Computed values

We ran r2SCAN meta-GGA on the (100) surface of Ag3Al (Pmmn) (9.2 Å film) and found that its work function is 4.64 eV.